Crystal & Functional & Remark & Result \\
\hline
one antimony atom adsorbed on a 1T-phase SnS2 monolayer & transition-state theory on HSE06//r2SCAN+rVV10 with r2SCAN+rVV10's prefactor & the same calculation in r2SCAN+rVV10 missed its lab check on barriers; the program warned about an electronic state & rate per path of hopping in the easiest direction (25 °C) 4.3e+10 s⁻¹; rate per path of hopping in the easiest direction (100 °C) 1.3e+11 s⁻¹; rate per path of hopping in the easiest direction (250 °C) 4.3e+11 s⁻¹ \\
a single Mo adatom on Al(111) under 3% of biaxial tension & transition-state theory on r2SCAN+rVV10 & not checked against measurements; functionals disagree on its spin & rate per path of hopping in the easiest direction (25 °C) 1.4e+08 s⁻¹; rate per path of hopping in the easiest direction (100 °C) 1.3e+09 s⁻¹; rate per path of hopping in the easiest direction (250 °C) 1.7e+10 s⁻¹; rate per path of hopping in the easiest direction (400 °C) 6.9e+10 s⁻¹ \\
a single Al adatom on diamond(111), with one H on each top C atom & transition-state theory on rev-vdW-DF2 & the same calculation in r2SCAN+rVV10 missed its lab check on barriers; the search for paths was incomplete; a lower point lies beside this saddle; the prefactor is assumed, and may be tenfold off; only a scale, as the barrier is under 3 kT & rate per path of hopping in the easiest direction (25 °C) 4.9e+12 s⁻¹; rate per path of hopping in the easiest direction (100 °C) 6.5e+12 s⁻¹; rate per path of hopping in the easiest direction (250 °C) 9.5e+12 s⁻¹; rate per path of hopping in the easiest direction (400 °C) 1.3e+13 s⁻¹ \\
single Au adatom on monolayer h-BN under 1.5% of biaxial tension & transition-state theory on rev-vdW-DF2 with r2SCAN+rVV10's prefactor & the same calculation in r2SCAN+rVV10 missed its lab check on barriers; only a scale, as the barrier is under 3 kT & rate per path of hopping in the easiest direction (25 °C) 2.5e+11 s⁻¹; rate per path of hopping in the easiest direction (100 °C) 3.5e+11 s⁻¹; rate per path of hopping in the easiest direction (250 °C) 5e+11 s⁻¹; rate per path of hopping in the easiest direction (400 °C) 6.2e+11 s⁻¹ \\
O single adatom on wurtzite-structure ZnO (10-10), no adsorbates & transition-state theory on rev-vdW-DF2 with r2SCAN+rVV10's prefactor & the same calculation in r2SCAN+rVV10 missed its lab check on barriers; the search for paths was incomplete; assumes that the spin changes freely along the path; the prefactor is assumed, and may be tenfold off & rate per path of hopping in the easiest direction (25 °C) 14 s⁻¹; rate per path of hopping in the easiest direction (100 °C) 4400 s⁻¹; rate per path of hopping in the easiest direction (250 °C) 3.3e+06 s⁻¹; rate per path of hopping in the easiest direction (400 °C) 1.3e+08 s⁻¹ \\
single Hf adatom on the W(211) surface & transition-state theory on RPBE with PBEsol's prefactor & the same calculation in r2SCAN+rVV10 missed its lab check on barriers & rate per path of hopping in the easiest direction (25 °C) 540 s⁻¹; rate per path of hopping in the easiest direction (100 °C) 45000 s⁻¹; rate per path of hopping in the easiest direction (250 °C) 7e+06 s⁻¹; rate per path of hopping in the easiest direction (400 °C) 1.1e+08 s⁻¹ \\
single Mn adatom on the Nb(100) surface & transition-state theory on PBEsol with r2SCAN+rVV10's prefactor & the same calculation in r2SCAN+rVV10 missed its lab check on barriers; functionals disagree on its spin & rate per path of hopping in the easiest direction (25 °C) 5e-07 s⁻¹; rate per path of hopping in the easiest direction (100 °C) 0.0030 s⁻¹; rate per path of hopping in the easiest direction (250 °C) 63 s⁻¹; rate per path of hopping in the easiest direction (400 °C) 16000 s⁻¹ \\
one Zr adatom on a θ-TaN(0001) slab whose next N layer is wholly NH & transition-state theory on r2SCAN+rVV10 & this method missed its lab check on barriers; it has partly or wholly broken a bond of the surface; the program warned about an electronic state; the slab's magnetism may be an artefact; an idealized termination; the prefactor is assumed, and may be tenfold off & rate per path of hopping in the easiest direction (25 °C) 3.1e-14 s⁻¹; rate per path of hopping in the easiest direction (100 °C) 7.5e-09 s⁻¹; rate per path of hopping in the easiest direction (250 °C) 0.011 s⁻¹; rate per path of hopping in the easiest direction (400 °C) 31 s⁻¹ \\
one platinum atom adsorbed on a 1T-phase PtS2 monolayer & transition-state theory on PBEsol with r2SCAN+rVV10's prefactor & the same calculation in r2SCAN+rVV10 missed its lab check on barriers; only a scale, as the barrier is under 3 kT & rate per path of hopping in the easiest direction (250 °C) 2.3e+11 s⁻¹; rate per path of hopping in the easiest direction (400 °C) 3.8e+11 s⁻¹ \\
single P adatom on the Fe(100) surface & transition-state theory on RPBE & the same calculation in r2SCAN+rVV10 missed its lab check on barriers & rate per path of hopping in the easiest direction (25 °C) 1.4e-07 s⁻¹; rate per path of hopping in the easiest direction (100 °C) 0.0012 s⁻¹; rate per path of hopping in the easiest direction (250 °C) 38 s⁻¹; rate per path of hopping in the easiest direction (400 °C) 12000 s⁻¹ \\
lone Mo adatom on the Cr-alloyed Cu(100) surface, with Cr in 25% of top-layer sites & transition-state theory on RPBE with PBEsol's prefactor & not checked against measurements; functionals disagree on its spin; the added element's arrangement is assumed & rate per path of hopping in the easiest direction (25 °C) 0.00011 s⁻¹; rate per path of hopping in the easiest direction (100 °C) 0.29 s⁻¹; rate per path of hopping in the easiest direction (250 °C) 2200 s⁻¹; rate per path of hopping in the easiest direction (400 °C) 300000 s⁻¹ \\